Within HSE06 on r2SCAN geometries, an O atom (bonded to 1 Ga and 3 Zn; 3.64 Å from the defect) at interstitial H (charge -1; as a hydroxyl; nearest metals Zn at 2.5 Å, Zn at 2.5 Å, Zn at 2.5 Å, Zn at 2.8 Å and Ga at 3.2 Å) in amorphous In-Ga-Zn-O (In:Ga:Zn = 1:1:4) (remark: such values missed their lab check; a learned potential made the glass; it may ionize in a larger cell; metals trap two of the electrons, and in HSE06 such forms are almost never as stable as charge +1) is found to have a ¹⁷O quadrupole coupling constant (C_Q) of 1.97 MHz.
Within HSE06 on r2SCAN geometries, an O atom (bonded to 1 Ga and 3 Zn; 2.65 Å from the defect) at an O vacancy (charge +2; the missing O was bonded to 1 Ga and 3 Zn; nearest metals Ga at 2.2 Å, Zn at 2.7 Å, Zn at 2.8 Å, Zn at 2.8 Å and Zn at 3.1 Å) in amorphous Ga-Zn oxide (Ga:Zn = 1:1) (remark: such values missed their lab check; a learned potential made the glass; includes a lasting rearrangement of the glass) is found to have a ¹⁷O quadrupole coupling constant (C_Q) of -3.12 MHz.
Within LAK on r2SCAN geometries, an O atom (bonded to 3 Ga; 3.63 Å from the defect) at an O vacancy holding one H (charge -1; as H on metal; the missing O was bonded to 1 In, 1 Ga and 2 Zn; nearest metals Zn at 1.6 Å, Zn at 1.8 Å, Ga at 2.2 Å, In at 2.3 Å and Zn at 2.6 Å) in amorphous In-Ga-Zn oxide (In:Ga:Zn = 1:3:6) (remark: such values missed their lab check; a learned potential made the glass; it may ionize in a larger cell; metals trap two of the electrons, and in HSE06 such forms are almost never as stable as charge +1) is found to have a ¹⁷O quadrupole coupling constant (C_Q) of 4.49 MHz.
An O atom (bonded to 3 In; to 4 In without the defect; 3.58 Å from the defect) at interstitial H (charge -1; as a hydroxyl; nearest metals In at 2.3 Å, In at 2.7 Å, In at 2.7 Å, In at 2.8 Å and In at 3.1 Å) in amorphous-phase In2O3 was studied in r2SCAN (remark: such values missed their lab check; a learned potential made the glass; it may ionize in a larger cell; metals trap two of the electrons, and in HSE06 such forms are almost never as stable as charge +1; includes a lasting rearrangement of the glass; the sign means little, as η is near 1), where its ¹⁷O quadrupole coupling constant (C_Q) equals 4.48 MHz and its EFG asymmetry parameter η equals 0.96.
An O atom (bonded to 3 In and 1 Zn; 3.43 Å from the defect) at an O vacancy holding one H (charge -1; as H on metal; the missing O was bonded to 4 In; nearest metals In at 1.7 Å, In at 1.9 Å, In at 2.6 Å, In at 2.6 Å and In at 4.0 Å) in amorphous In-Ga-Zn-O (In:Ga:Zn = 10:1:1) was studied in HSE06 on r2SCAN geometries (remark: such values missed their lab check; a learned potential made the glass; it may ionize in a larger cell; metals trap two of the electrons, and in HSE06 such forms are almost never as stable as charge +1), where its ¹⁷O quadrupole coupling constant (C_Q) equals -2.10 MHz.
Within r2SCAN, an O atom (bonded to 1 In, 1 Ga and 2 Zn; 3.80 Å from the defect) at interstitial H (charge +1; as a hydroxyl; nearest metals Zn at 2.5 Å, Zn at 2.5 Å, Ga at 2.5 Å, In at 2.7 Å and In at 3.2 Å) in amorphous In-Ga-Zn-O (In:Ga:Zn = 2:1:2) (remark: such values missed their lab check; a learned potential made the glass) is found to have a ¹⁷O quadrupole coupling constant (C_Q) of -2.86 MHz and an EFG asymmetry parameter η of 0.15.
Within r2SCAN, an O atom (bonded to 1 In and 2 Ga; 3.36 Å from the defect) at an O vacancy (charge +2; the missing O was bonded to 1 In and 2 Ga; nearest metals In at 2.3 Å, Ga at 2.3 Å, Ga at 2.4 Å, In at 2.9 Å and In at 3.4 Å) in amorphous In-Ga-Zn oxide (In:Ga:Zn = 3:2:1) (remark: such values missed their lab check; a learned potential made the glass; includes a lasting rearrangement of the glass) is found to have a ¹⁷O quadrupole coupling constant (C_Q) of 5.54 MHz and an EFG asymmetry parameter η of 0.54.
An O atom (bonded to 4 In at 2.08 to 2.26 Å) in amorphous In-Zn oxide (In:Zn = 5:1) (defect-free, quenched sample 7) was studied in r2SCAN with semicore states (remark: such values missed their lab check; a learned potential made the glass), where its ¹⁷O quadrupole coupling constant (C_Q) equals -2.22 MHz.
An O atom (bonded to 1 In and 2 Ga; 2.36 Å from the defect) at an O vacancy (charge 0; the missing O was bonded to 2 Ga and 1 Zn; nearest metals Ga at 1.5 Å, Ga at 1.6 Å, Zn at 2.7 Å, Ga at 3.0 Å and Ga at 3.5 Å) in amorphous In-Ga-Zn-O (In:Ga:Zn = 1:4:1) was studied in r2SCAN (remark: such values missed their lab check; a learned potential made the glass), where its ¹⁷O quadrupole coupling constant (C_Q) equals 5.47 MHz and its EFG asymmetry parameter η equals 0.49.
Within HSE06 on r2SCAN geometries, an O atom (bonded to 2 Ga and 1 Zn; 2.85 Å from the defect) at interstitial H (charge -1; as H on metal; nearest metals Ga at 1.6 Å, Zn at 2.3 Å, Zn at 2.4 Å, Ga at 2.7 Å and Zn at 3.1 Å) in amorphous In-Ga-Zn-O (In:Ga:Zn = 1:3:2) (remark: such values missed their lab check; a learned potential made the glass; usually not the lowest form at this charge; the sign means little, as η is near 1) is found to have a ¹⁷O quadrupole coupling constant (C_Q) of -4.25 MHz.
An O atom (bonded to 2 In and 2 Zn at 2.02 to 2.23 Å) in amorphous In-Ga-Zn-O (In:Ga:Zn = 5:1:6) (defect-free, melt-quenched sample 5) was studied in r2SCAN with semicore states (remark: such values missed their lab check; a learned potential made the glass), where its ¹⁷O quadrupole coupling constant (C_Q) equals 2.94 MHz.
An O atom (bonded to 2 In and 2 Zn; 2.53 Å from the defect) at interstitial H (charge +1; as a hydroxyl; nearest metals Zn at 2.3 Å, In at 2.5 Å, In at 2.6 Å, In at 2.8 Å and In at 2.9 Å) in amorphous oxide of In and Zn in the atomic ratio 1:2 was studied in HSE06 on r2SCAN geometries (remark: such values missed their lab check; a learned potential made the glass), where its ¹⁷O quadrupole coupling constant (C_Q) equals 2.50 MHz.
An O atom (bonded to 3 Zn; 2.81 Å from the defect) at an O vacancy holding two H (charge +2; as one H on metal and a hydroxyl; the missing O was bonded to 1 Ga and 3 Zn; nearest metals Ga at 1.8 Å, Zn at 1.9 Å, Zn at 2.5 Å, Ga at 3.2 Å and Zn at 3.2 Å) in amorphous Ga-Zn oxide (Ga:Zn = 1:5) was studied in LAK on r2SCAN geometries (remark: such values missed their lab check; a learned potential made the glass), where its ¹⁷O quadrupole coupling constant (C_Q) equals 3.13 MHz.
An O atom (neighbours In at 2.20 Å (which has 6 O), In at 2.25 Å (6 O), In at 2.34 Å (6 O), In at 2.44 Å (4 O); 3.35 Å from the defect) at an O vacancy holding one H (charge -1; as H on metal; the missing O was bonded to 4 In; nearest metals In at 2.2 Å, In at 2.3 Å, In at 2.5 Å, In at 2.6 Å and Ga at 3.5 Å) in amorphous In-Ga-Zn-O (In:Ga:Zn = 3:1:1) was studied in LAK on r2SCAN geometries (remark: such values missed their lab check; a learned potential made the glass; it may ionize in a larger cell; metals trap two of the electrons, and in HSE06 such forms are almost never as stable as charge +1; the sign means little, as η is near 1), where its ¹⁷O quadrupole coupling constant (C_Q) equals 2.30 MHz and its EFG asymmetry parameter η equals 0.92.
Within HSE06 on r2SCAN geometries, an O atom (bonded to 1 Ga and 2 Zn; 3.45 Å from the defect) at an O vacancy with one H 2.1 Å away (charge +1; as H on metal; the missing O was bonded to 3 Ga; the metals nearest to the vacant site are Ga at 1.9 Å, Ga at 2.2 Å, Ga at 2.4 Å, Zn at 2.6 Å and Zn at 2.7 Å) in amorphous Ga-Zn oxide (Ga:Zn = 1:2) (remark: such values missed their lab check; a learned potential made the glass) is found to have a ¹⁷O quadrupole coupling constant (C_Q) of 5.22 MHz.
An O atom (bonded to 4 Zn; 2.96 Å from the defect) at interstitial H (charge -1; as H on metal; nearest metals Zn at 1.7 Å, Zn at 1.8 Å, Zn at 1.9 Å, Ga at 3.5 Å and In at 3.5 Å) in amorphous In-Ga-Zn-O (In:Ga:Zn = 2:1:3) was studied in r2SCAN (remark: such values missed their lab check; a learned potential made the glass; usually not the lowest form at this charge; includes a lasting rearrangement of the glass; the sign means little, as η is near 1), where its ¹⁷O quadrupole coupling constant (C_Q) equals 1.92 MHz and its EFG asymmetry parameter η equals 0.91.
An O atom (bonded to 1 In and 2 Ga at 1.90 to 2.09 Å) in amorphous In-Ga oxide (In:Ga = 1:2) (defect-free, quenched sample 4) was studied in r2SCAN with semicore states (remark: such values missed their lab check; a learned potential made the glass), where its ¹⁷O quadrupole coupling constant (C_Q) equals 5.19 MHz.
An O atom (bonded to 1 In and 2 Ga; 3.07 Å from the defect) at an O vacancy with one H 3.9 Å away (charge -1; as H on metal; the missing O was bonded to 1 In, 2 Ga and 1 Zn; the metals nearest to the vacant site are Zn at 1.5 Å, Ga at 1.8 Å, Ga at 2.1 Å, Zn at 2.6 Å and In at 3.6 Å) in amorphous In-Ga-Zn-O (In:Ga:Zn = 2:3:1) was studied in LAK on r2SCAN geometries (remark: such values missed their lab check; a learned potential made the glass; metals trap two of the electrons, and in HSE06 such forms are almost never as stable as charge +1), where its ¹⁷O quadrupole coupling constant (C_Q) equals 4.94 MHz.
An O atom (bonded to 1 In and 3 Zn; 3.33 Å from the defect) at interstitial H (charge -1; as a hydroxyl; nearest metals Zn at 2.4 Å, Zn at 2.5 Å, Zn at 2.6 Å, Zn at 2.8 Å and In at 3.3 Å) in amorphous oxide of In and Zn in the atomic ratio 1:1 was studied in r2SCAN (remark: such values missed their lab check; a learned potential made the glass; it may ionize in a larger cell; metals trap two of the electrons, and in HSE06 such forms are almost never as stable as charge +1), where its ¹⁷O quadrupole coupling constant (C_Q) equals 3.06 MHz and its EFG asymmetry parameter η equals 0.59.
An O atom (bonded to 1 In and 2 Ga; 3.95 Å from the defect) at interstitial H (charge -1; as a hydroxyl; nearest metals In at 2.4 Å, Ga at 2.4 Å, Ga at 2.5 Å, Ga at 2.8 Å and Ga at 3.1 Å) in amorphous In-Ga oxide (In:Ga = 1:1) was studied in r2SCAN (remark: such values missed their lab check; a learned potential made the glass; it may ionize in a larger cell; metals trap two of the electrons, and in HSE06 such forms are almost never as stable as charge +1), where its ¹⁷O quadrupole coupling constant (C_Q) equals -4.35 MHz and its EFG asymmetry parameter η equals 0.89.
An O atom (bonded to 3 In and 1 Zn; 3.37 Å from the defect) at an O vacancy holding one H (charge +1; as H on metal; the missing O was bonded to 2 In and 2 Zn; nearest metals Zn at 1.8 Å, Zn at 2.0 Å, In at 2.1 Å, In at 3.0 Å and In at 3.7 Å) in amorphous oxide of In and Zn in the atomic ratio 2:1 was studied in LAK on r2SCAN geometries (remark: such values missed their lab check; a learned potential made the glass; includes a lasting rearrangement of the glass; the sign means little, as η is near 1), where its ¹⁷O quadrupole coupling constant (C_Q) equals 1.76 MHz.
Within HSE06 on r2SCAN geometries, an O atom (bonded to 2 In and 1 Zn; to 3 In and 1 Zn without the defect; 3.06 Å from the defect) at an O vacancy (charge +2; the missing O was bonded to 1 In and 2 Ga; nearest metals Ga at 1.7 Å, Ga at 2.2 Å, In at 2.3 Å, Zn at 3.1 Å and In at 3.3 Å) in amorphous In-Ga-Zn-O (In:Ga:Zn = 2:1:1) (remark: such values missed their lab check; a learned potential made the glass; includes a lasting rearrangement of the glass) is found to have a ¹⁷O quadrupole coupling constant (C_Q) of 1.76 MHz.
An O atom (bonded to 4 Zn; 3.16 Å from the defect) at an O vacancy holding one H (charge -1; as H on metal; the missing O was bonded to 2 In and 1 Zn; nearest metals Zn at 1.9 Å, In at 2.1 Å, In at 2.2 Å, Zn at 2.6 Å and Zn at 2.9 Å) in amorphous In-Zn oxide (In:Zn = 1:3) was studied in LAK on r2SCAN geometries (remark: such values missed their lab check; a learned potential made the glass; it may ionize in a larger cell; metals trap two of the electrons, and in HSE06 such forms are almost never as stable as charge +1; the sign means little, as η is near 1), where its ¹⁷O quadrupole coupling constant (C_Q) equals 1.94 MHz.
An O atom (bonded to 3 Ga at 1.86 to 1.90 Å) in amorphous oxide of Ga and Zn in the atomic ratio 5:1 (defect-free, melt-quenched sample 5) was studied in r2SCAN with semicore states (remark: such values missed their lab check; a learned potential made the glass), where its ¹⁷O quadrupole coupling constant (C_Q) equals 6.25 MHz.